DFT results

| formula | symmetry | case | theory | remark | result |
|---|---|---|---|---|---|
| HfSSe2TaTe | Pm, No. 6 | +2.4% biaxial strain parallel to (001) | r2SCAN+rVV10 | - | cell length a 6.438 Å; b 3.707 Å; cell length c 25.00 Å; density ρ 7.539 g/cc; average nearest-neighbor distance 2.620 Å; shortest Ta–neighbor distance in the first coordination shell 2.511 Å |
| Ag3Au | Pmm2, No. 25 | - | r²SCAN | - | bulk modulus K 114 GPa |
| Ba3Ni | Cmmm | - | GGA-PBEsol | - | DOS near E_F (about ±0.2 eV) 0.754 states/eV per atom; average v_F 3.052 10⁵ m/s |
| CsPbSb | P63mc | - | vdW-DF-C09 | doubtful | electron effective mass 0.36 m₀ |
| C8H9NSe | P-1, No. 2 | pressure: 0.5 GPa | r2SCAN+D3(BJ) | - | longest C bond length in the first coordination shell 1.497 Å; volumetric strain -4.690 % |
| Co3Pt2Cu | C2/m | - | r²SCAN | - | shortest Pt–neighbor distance in the first coordination shell 2.578 Å; longest Pt bond length in the first coordination shell 2.802 Å |
| BeZn3S3Se | Cm | - | GGA-PBEsol | - | average volume per atom 18.7 Å3/atom |
| Cs2O4PTl | Imm2, No. 44 | - | GW (G0W0 from r2SCAN) | - | computed E_g^dir 5.544 eV; median energy of optical transitions 12.34 eV |